At the DFT-HSE06 level, orthorhombic AsPSbY3 (Pmmn) (2/2 SL) shows a volume of 26 Å³/atom.
At the DFT-r2SCAN level, Ba2CPNIBr (Cm) (1 + 1 superlattice) shows a volume of 33 Å³/atom.
At the DFT-PBEsol level, orthorhombic Fe3NbPt3Ti (Pmmm) (2/2 SL) shows a volume of 14 Å³/atom.
According to DFT-PBEsol, monoclinic MgMnO8W2 (P2) (1/1 SL) (remark: not the ground state) has a volume of 11 Å³/atom.
At the DFT (LDA) level, Cr4In (I4/m) (remark: not the ground state; doubtful) shows a volume of 12 Å³/atom.
At the DFT-r2SCAN level, monoclinic As2BaCaCd2MgSb2Sr (Cm) (2/2 SL) shows a volume of 29 Å³/atom.
According to DFT-r2SCAN, monoclinic ordered Ta0.5Nb0.5As2 (P2/m) (1/1 SL) has a volume of 18 Å³/atom.
At the DFT-PBEsol level, HfRh2AsP (P-3m1) (2 + 2 superlattice) shows a volume of 16 Å³/atom.
According to WC, NbNiPd (Pmmm) (1 + 1 superlattice) has a volume of 14 Å³/atom.
At the SevenNet-l3i5 (machine-learned potential) level, orthorhombic AuSrZn (Pnma) shows a volume of 25 Å³/atom.
According to SevenNet-0 (machine-learned potential), monoclinic ordered Ti3Sn0.5Ge0.5N (C2/m) (2/2 SL) has a volume of 14 Å³/atom.
According to HSE12s, tetragonal ordered Hf1.5Zr1.5Ru2Ir (P4/mmm) (1/1 SL) has a volume of 17 Å³/atom.